Simulation summary

DFT-PBEsol predicts that Cs4KClI4 (#71) has a ΔE_f of -1.7 eV atom⁻¹. DFT-PBEsol gives HgAt (#216) a ΔE_f of 0.0 eV atom⁻¹.